Simulation summary

Ru₄MnV₅ in P4/mmm, (101) facet, 11.5 Å thick film
functional: r2SCAN+rVV10
density of states within about 0.2 eV of the Fermi energy: 0.776 states/eV per atom

TaIrSi in Pnma, Al substituting for Si, 1 in 8
functional: r2SCAN meta-GGA
substitution energy: 0.7 eV

In₇As₅Sb₂ in Immm, neutral arsenic vacancy (site 1 of 3), relative to the pure elements, supercell of 28 atoms
functional: MACE-MPA-0 (machine-learned potential)
energy of formation: 0.1 eV

IrNb in Pmma, titanium-for-niobium substitution (site 2 of 2), 1 in every 12 substituted
functional: HISS
remark: doubtful: the cells may differ in a second way, such as a distortion that only some of them made, so their differences needn't come from the stated change
density of states within about 0.4 eV of the Fermi energy: 0.297 states/eV per atom

SnBa₄P in P4/mmm, (101) facet, 13.7 Å thick film
functional: HSE06 hybrid DFT
calculated energy gap: 0.0 eV

HgIn₄Te₃ in P2/c, arsenic-for-tellurium substitution (site 2 of 3), 1 in every 12 substituted
functional: vdW-DF2
remark: doubtful: it includes the strain energy of another functional's geometry
substitution energy: 0.8 eV

Al₃CoHf₂ in P6₃/mmc, neutral hafnium vacancy, 36-atom supercell
functional: DFT (PBEsol)
density of states within about 0.4 eV of the Fermi energy: 0.837 states/eV per atom
near-EF spin polarization: 0.87 %
maximum site-projected spin moment: 0.454 μ_B

Zn₄AgCa₂Ge₃ in P4̄m2, neutral germanium vacancy (5-fold site), relative to the pure elements, supercell of 30 atoms
functional: r2SCAN+D3(BJ)-ATM
energy of formation: 1.6 eV

ordered Ta₀.₃₇₅Nb₀.₆₂₅P in Cm, neutral phosphorus vacancy (site 4 of 8), relative to the pure elements, supercell of 32 atoms
functional: r2SCAN meta-GGA
energy of formation: 4.5 eV

Sc5ZrAu4 in P4/mmm, (101) surface, 9.8 Å film
functional: DFT-LDA
density of states within about 0.2 eV of the Fermi energy: 1.225 states/eV per atom

Cr₃Cu₂AsS₈ in R3̄m, neutral hydrogen interstitial defect, 28-atom supercell
functional: DFT-LDA
density of states within about 0.4 eV of the Fermi energy: 0.323 states/eV per atom
near-EF spin polarization: 63.13 %
net spin magnetisation per cell: 15.24 μ_B
maximum site-projected spin moment: 2.981 μ_B

MoNb₅ in Cmmm, (010) facet, 20.5 Å thick film
functional: SG4
γ_surf: 2.4 J m⁻²